BaPt2Zn2 (space group I4/mmm, no. 139); optPBE-vdW; calculated VBM–CBM gap: 0.00 eV